First-principles data

When the gas-phase EI fragmentation ZrOCl + e⁻ → [ZrO]⁺ + Cl + 2e⁻ is calculated with B2GP-PLYP-D3(BJ)//ωB97X-D3(BJ) (remark: not checked against measurements), the reaction threshold energy from thermochemistry at 0 K is 11.61 eV.
When the gas-phase DEA channel Co(SiH₃)(CO)₄ + e⁻ → Co(CO)₄ + SiH₃⁻ is calculated with r2SCAN-D4//ωB97X-D3(BJ) (remark: not checked against measurements; the double hybrid and the other functionals disagree), the reaction threshold energy from thermochemistry at 0 K is 1.23 eV.
We ran B2GP-PLYP-D3(BJ)//ωB97X-D3(BJ) on the gas-phase dissociative ionization e⁻ + Ir(EtCp)(cod) → Ir(EtCp)⁺ + cod + 2 e⁻ (cod: 1,5-cyclooctadiene) (remark: not checked against measurements) and found that its reaction threshold energy from thermochemistry at 0 K is 11.82 eV.
When the gas-phase DEA reaction OsOCl₃ + e⁻ → OsOCl₂ + Cl⁻ is calculated with r2SCAN-D4//ωB97X-D3(BJ) (remark: not checked against measurements), the reaction threshold energy from thermochemistry at 0 K is -0.69 eV.
We ran ωB97M-V//ωB97X-D3(BJ) on the gas-phase ion-pair formation e⁻ + Ga(NMe2)2 → Ga(NMe2)⁺ + NMe2⁻ + e⁻ (remark: not checked against measurements) and found that its reaction threshold energy from thermochemistry at 0 K is 7.85 eV.
We ran PBE0-D3(BJ)//ωB97X-D3(BJ) on the gas-phase ion-pair formation e⁻ + HfCl(NMe2) → Hf(NMe2)⁺ + Cl⁻ + e⁻ (remark: not checked against measurements; the spin-orbit correction may lower a closed shell slightly too much) and found that its reaction threshold energy from thermochemistry at 0 K is 7.55 eV.
When the gas-phase dissociative electron attachment e⁻ + Si(nPr)(OMe)3 → Si(nPr)(OMe)2⁻ + OCH3 is calculated with PBE0-D3(BJ)//ωB97X-D3(BJ) (remark: not checked against measurements), the reaction threshold energy from thermochemistry at 0 K is 3.86 eV.
When the gas-phase dissociative ionization e⁻ + MoMe(CO)3 → MoMe(CO)2⁺ + CO + 2 e⁻ is calculated with B2GP-PLYP-D3(BJ)//ωB97X-D3(BJ) (remark: not checked against measurements), the reaction threshold energy from thermochemistry at 0 K is 9.07 eV.
We ran ωB97M-V//ωB97X-D3(BJ) on the gas-phase dissociative ionization e⁻ + GaCl2(NHtBu) → GaCl(NHtBu) + Cl⁺ + 2 e⁻ (remark: not checked against measurements) and found that its reaction threshold energy from thermochemistry at 0 K is 17.33 eV.
When the electron-induced heterolytic dissociation TiF₄(CO) → TiF₄⁻ + CO⁺ in the gas phase is calculated with PBE0-D3(BJ)//ωB97X-D3(BJ) (remark: not checked against measurements), the reaction threshold energy from thermochemistry at 0 K is 12.54 eV.
We ran r2SCAN-D4//ωB97X-D3(BJ) on the gas-phase dissociative electron attachment e⁻ + BMe2(O2CH) → BMe(O2CH)⁻ + CH3 (remark: not checked against measurements) and found that its reaction threshold energy from thermochemistry at 0 K is 2.67 eV.
When the gas-phase dissociative ionization e⁻ + C2F5 → CF3 + CF2⁺ + 2 e⁻ (parent molecule: pentafluoroethyl radical) is calculated with B2GP-PLYP-D3(BJ)//ωB97X-D3(BJ) (remark: not checked against measurements), the reaction threshold energy from thermochemistry at 0 K is 13.67 eV.
When the formation of the LaH(NH₂)⁺/H⁻ ion pair in electron collisions with free LaH₂(NH₂) molecules is calculated with ωB97M-V//ωB97X-D3(BJ) (remark: not checked against measurements), the reaction threshold energy from thermochemistry at 0 K is 7.37 eV.
When the formation of the Mg(NCO)⁺/NCO⁻ ion pair in electron collisions with free Mg(NCO)₂ molecules is calculated with r2SCAN-D4//ωB97X-D3(BJ) (remark: not checked against measurements), the reaction threshold energy from thermochemistry at 0 K is 9.05 eV.
We ran ωB97M-V//ωB97X-D3(BJ) on the gas-phase dissociative ionization e⁻ + GaCl3(OMe2) → GaCl2(OMe2) + Cl⁺ + 2 e⁻ (remark: not checked against measurements) and found that its reaction threshold energy from thermochemistry at 0 K is 17.42 eV.
We ran B2GP-PLYP-D3(BJ)//ωB97X-D3(BJ) on the gas-phase dissociative ionization e⁻ + MoCl3(OEt) → MoCl3⁺ + OEt + 2 e⁻ (remark: not checked against measurements; a structure keeps a stray imaginary mode) and found that its reaction threshold energy from thermochemistry at 0 K is 12.34 eV.
We ran PBE0-D3(BJ)//ωB97X-D3(BJ) on the formation of the SeF₅⁺/F⁻ ion pair in electron collisions with free SeF₆ molecules (remark: not checked against measurements) and found that its reaction threshold energy from thermochemistry at 0 K is 11.15 eV.
When the DEA reaction of an isolated Ga(OH₂) molecule yielding Ga⁻ and neutral H₂O is calculated with r2SCAN-D4//ωB97X-D3(BJ) (remark: not checked against measurements; an atom's spin-orbit lowering may be too small), the reaction threshold energy from thermochemistry at 0 K is -0.18 eV.
When the formation of the MoSF⁺/F⁻ ion pair in electron collisions with free MoSF₂ molecules is calculated with ωB97M-V//ωB97X-D3(BJ) (remark: not checked against measurements), the reaction threshold energy from thermochemistry at 0 K is 10.42 eV.
We ran ωB97M-V//ωB97X-D3(BJ) on the gas-phase ion-pair formation e⁻ + GaBr2I → GaBrI⁺ + Br⁻ + e⁻ (remark: not checked against measurements) and found that its reaction threshold energy from thermochemistry at 0 K is 7.73 eV.
We ran B2GP-PLYP-D3(BJ)//ωB97X-D3(BJ) on the gas-phase dissociative electron attachment e⁻ + IrMe → Ir + CH3⁻ (remark: not checked against measurements) and found that its reaction threshold energy from thermochemistry at 0 K is 2.90 eV.
When the gas-phase dissociative electron attachment e⁻ + Ti(NEtMe)4 → Ti(NEtMe)3 + NEtMe⁻ is calculated with B2GP-PLYP-D3(BJ)//ωB97X-D3(BJ) (remark: not checked against measurements), the reaction threshold energy from thermochemistry at 0 K is 3.07 eV.
When the gas-phase dissociative ionization e⁻ + MoMeCl → MoCl⁺ + CH3 + 2 e⁻ is calculated with PBE0-D3(BJ)//ωB97X-D3(BJ) (remark: not checked against measurements), the reaction threshold energy from thermochemistry at 0 K is 10.43 eV.
We ran B2GP-PLYP-D3(BJ)//ωB97X-D3(BJ) on the gas-phase ion-pair formation e⁻ + HNO → NO⁺ + H⁻ + e⁻ (remark: not checked against measurements) and found that its reaction threshold energy from thermochemistry at 0 K is 10.66 eV.